Calculated properties

InCrS3 (Cmc21)
functional: DFT-HSE06
calculated band gap: 1.97 eV